According to r2SCAN meta-GGA, Ti2Zn2Sn (Cmmm) has a density of states within about 0.2 eV of the Fermi level of 0.663 states/eV per atom, a Drude plasma energy (mean over directions) of 2.847 eV and a resistivity times mean free path, ρλ (mean over directions) of 17.58 10⁻¹⁶ Ω m².
At the MS-B86bl level, Nb3In (Cmmm) shows a density of states within about 0.2 eV of the Fermi level of 0.951 states/eV per atom and an energy relative to the P4/mmm structure of 71.62 meV/atom.
According to r2SCAN meta-GGA, Co$_{2}$C (Pnnm, orthorhombic) has a density of states within about 0.2 eV of the Fermi level of 0.879 states/eV per atom.
At the HISS+SOC level, AgAuZr$_{2}$ (Pmmm, orthorhombic) (on the lattice of Zr2AuZn) shows a density of states within about 0.2 eV of the Fermi level of 0.677 states/eV per atom and a mean Fermi velocity of 5.972 10⁵ m/s.
At the LDA+SOC level, WC-type MoN (P-6m2, hexagonal) shows a density of states within about 0.2 eV of the Fermi level of 0.550 states/eV per atom and a mean Fermi velocity of 6.202 10⁵ m/s.
At the GGA-PBEsol level, SnInCu$_{2}$Pd$_{2}$ (I4mm, tetragonal) (+1.6% biaxial strain in the (110) plane) shows a density of states within about 0.2 eV of the Fermi level of 0.373 states/eV per atom, an energy relative to the unstrained cell of 5.570 meV/atom and a mean in-plane stress, positive in tension of 3.230 GPa.
At the vdW-DF3-opt1 level, Ag$_{2}$YSi$_{2}$ (I4/mmm, tetragonal) shows a density of states within about 0.2 eV of the Fermi level of 0.210 states/eV per atom.
At the GGA-PBEsol level, ZnNiTe (P4/nmm, tetragonal) shows a density of states within about 0.2 eV of the Fermi level of 0.271 states/eV per atom, a Drude plasma energy (mean over directions) of 2.308 eV, a Drude plasma energy (in the basal plane) of 2.316 eV, a Drude plasma energy (along c) of 2.291 eV, a resistivity times mean free path, ρλ (mean over directions) of 40.21 10⁻¹⁶ Ω m² and a resistivity times mean free path, ρλ (in the basal plane) of 40.91 10⁻¹⁶ Ω m².
According to GGA-PBEsol, ordered Ge$_{0.75}$Sn$_{0.25}$ (P3m1, trigonal) has a density of states within about 0.2 eV of the Fermi level of 0.097 states/eV per atom.
According to HSE06 hybrid DFT, NiFe$_{7}$N$_{2}$ (I4/mmm, tetragonal) has a density of states within about 0.2 eV of the Fermi level of 0.264 states/eV per atom, a spin polarisation near the Fermi level of -70.10 % and a largest spin moment on one atom of 3.236 μB.
According to MS2, AgPd$_{2}$Sc (P4/mmm, tetragonal) has a density of states within about 0.2 eV of the Fermi level of 0.234 states/eV per atom and a mean Fermi velocity of 3.400 10⁵ m/s.
At the r2SCAN+D3(BJ) level, Re$_{2}$WS$_{5}$Te (Cm, monoclinic) shows a density of states within about 0.2 eV of the Fermi level of 0.230 states/eV per atom.
At the mBEEF level, Hf$_{3}$CO$_{2}$ (Immm, orthorhombic) (+2% biaxial strain in the (001) plane) shows a density of states within about 0.2 eV of the Fermi level of 0.324 states/eV per atom.
At the HSE12s level, Ti2CuGe (P4/mmm) shows a density of states within about 0.2 eV of the Fermi level of 0.661 states/eV per atom and a mean Fermi velocity of 3.341 10⁵ m/s.
According to vdW-DF2, Zn$_{3}$Cu$_{3}$Mg$_{2}$ (Amm2, orthorhombic) (remark: doubtful: this method may have relaxed the cell to another structure than the given one) has a density of states within about 0.2 eV of the Fermi level of 0.283 states/eV per atom.
At the WC level, Cu$_{5}$Ge (R32, rhombohedral) shows a density of states within about 0.2 eV of the Fermi level of 0.281 states/eV per atom.
At the HSE06 hybrid DFT level, Ta$_{2}$Hf (P-6m2, hexagonal) shows a density of states within about 0.2 eV of the Fermi level of 0.935 states/eV per atom and a mean Fermi velocity of 4.242 10⁵ m/s.
At the mBEEF level, Al$_{5}$Ni$_{4}$Ta (P4/mmm, tetragonal) shows a density of states within about 0.2 eV of the Fermi level of 0.366 states/eV per atom.
At the DFT-LDA level, PdSiSO2 (Pmma) (at 4 GPa) shows a density of states within about 0.2 eV of the Fermi level of 0.097 states/eV per atom.
At the mBEEF level, In$_{3}$La (I4/mmm, tetragonal) shows a density of states within about 0.2 eV of the Fermi level of 0.687 states/eV per atom and a mean Fermi velocity of 5.891 10⁵ m/s.
At the r2SCAN meta-GGA level, AgPd$_{2}$Sr$_{2}$ (Immm, orthorhombic) shows a density of states within about 0.2 eV of the Fermi level of 0.307 states/eV per atom.
At the r2SCAN meta-GGA level, ordered LaSb$_{0.5}$As$_{0.5}$ (R-3m, rhombohedral) shows a density of states within about 0.2 eV of the Fermi level of 0.071 states/eV per atom.
According to GGA-PBEsol, VIr (I41/amd) (on the lattice of TaIr) has a density of states within about 0.2 eV of the Fermi level of 1.167 states/eV per atom, a mean Fermi velocity of 2.727 10⁵ m/s, a Drude plasma energy (mean over directions) of 4.596 eV, a Drude plasma energy (in the basal plane) of 4.619 eV, a Drude plasma energy (along c) of 4.550 eV and a resistivity times mean free path, ρλ (mean over directions) of 8.930 10⁻¹⁶ Ω m².
At the DFT-LDA level, MoMgBr$_{6}$ (R-3, rhombohedral) shows a density of states within about 0.2 eV of the Fermi level of 0.486 states/eV per atom, a spin polarisation near the Fermi level of 99.91 % and a largest spin moment on one atom of 1.544 μB.